rVV10 run on 1T-HfTe2 (space group P-3m1, trigonal), Gd_Hf center, 1 in 9 finished: substitution energy = -0.97 eV